Calculated properties

- ordered Sr2NBr0.5I0.5 [R-3m], neutral strontium monovacancy (site 2 of 2), 32 atoms per supercell: r²SCAN+D4 net spin magnetic moment per cell 2 μB, largest on-site spin moment 0.615 μB
- As1 Pd1 Zr1 [P6_3/mmc], zinc on the palladium site, 1-in-12 replacement: r2SCAN ΔE_sub 1.44 eV
- rock salt GaP (0 0 1) [Fm-3m], 12.7 Å thick: PBEsol+D3(BJ) density of electronic states g(E) within roughly 0.2 eV on either side of the Fermi level 0.593 states/eV per atom
- Br2 I4 K1 Nb1 Rb1 [C2]: PBEsol E_form -1.21 eV per atom
- C1 Hf5 N4 (1 1 0) [C2/m], 12.1 Å thick: HSE06 E_vac − EF 3.42 eV
- C2 Mg1 Mn1 O6 [R-3], copper on the manganese site, 1-in-4 replacement: PBEsol ΔE_sub 2.09 eV
- Ni2 Ti3 [P4/mmm]: HSEsol calculated band-gap energy 0.00 eV
- Bi1 Sc1 Zr2 (0 0 1) [Cmcm], 4.3 Å thick: PBEsol density of electronic states g(E) within roughly 0.2 eV on either side of the Fermi level 1.303 states/eV per atom
- WMoRuNi [Pmm2]: HSE06 density of electronic states g(E) within roughly 0.4 eV on either side of the Fermi level 0.695 states/eV per atom
- ordered Ir2Te2.25S0.75 [P1]: PET-OMAD-S+D3(BJ) (machine-learned potential) E_form -0.15 eV per atom
- BiSbGe2O7 [C2]: r2SCAN (remark: doubtful: the cell and its end members may not have kept one structure) Bi2Ge2O7–Sb2Ge2O7 mixing energy (C2/m endmembers as reference) -3.328 meV per atom
- Rh5Ni [P4/mmm], (110) surface, 3.8 Å film: vdW-DF2 (remark: doubtful: it includes the strain energy of another functional's geometry) specific surface energy 1.84 J m⁻²
- Ni5 Pt4 (1 0 0) [I4/mmm], 7.8 Å thick: r2SCAN specific surface energy 2.23 J m⁻²
- Rb2KTlI4 [P2/m], neutral Li interstitial, 32-atom cell: DD-RSH-CAM calculated widest band gap in the vicinity of the Fermi level 2.930 eV, calculated energy separation between the highest filled and lowest empty states 2.357 eV, net spin magnetic moment per cell 1 μB, largest on-site spin moment 0.226 μB
- S1 Te2 Zn3 [Imm2]: SevenNet-0+D3(BJ) (machine-learned potential) bulk modulus 58 GPa
- tetragonal SiS2 [I-42d]: DD-r²SCANH calculated widest band gap in the vicinity of the Fermi level 4.828 eV, calculated energy separation between the highest filled and lowest empty states 4.828 eV
- Au1 Ca1 Zn2 [Cmcm]: r2SCAN density of electronic states g(E) within roughly 0.2 eV on either side of the Fermi level 0.523 states/eV per atom
- Al1 Fe1 Si1 [I4mm]: r2SCAN a 3.048 Å, length of lattice vector c 7.779 Å
- alpha-P3N5 [C2/c], As substituting for P (site 2 of 2), 8.33% As: DD-RSH-CAM calculated widest band gap in the vicinity of the Fermi level 6.318 eV, calculated energy separation between the highest filled and lowest empty states 6.318 eV; vs expt.: P3N5 (amorphous): optical gap 5.1 eV (film, approximate value)
- MgVO3 [Cmcm], Sb substituting for Mg, 25% Sb: PBEsol+DMFT max. long-lived d moment (PM state) 1.892 μB, maximum short-time (τ = 0) d-shell moment 2.142 μB
- Al5 Sr1 Zn2 [Immm], thallium on the aluminum site (7-fold site), 1-in-20 replacement: HSE06 density of electronic states g(E) within roughly 0.4 eV on either side of the Fermi level 0.223 states/eV per atom
- ordered LiAl0.5Ga0.5Se0.5Te1.5 [P1]: HSE06 E_form -0.88 eV per atom
- Ir1 Ni1 O4, slab cut parallel to the (010) plane, approximately 12 Å in thickness, {110}-oriented with respect to the parent tetragonal axes: HSE06 density of electronic states g(E) within roughly 0.2 eV on either side of the Fermi level 0.143 states/eV per atom, spin polarisation of the electronic states near the Fermi level 44.32 %, largest on-site spin moment 1.456 μB
- Sr2ScGaO5 [Cm]: PBEsol (remark: doubtful: it relaxed to a cell whose proportions differ from the given one's by over 8%) calculated widest band gap in the vicinity of the Fermi level 2.792 eV, calculated energy separation between the highest filled and lowest empty states 2.792 eV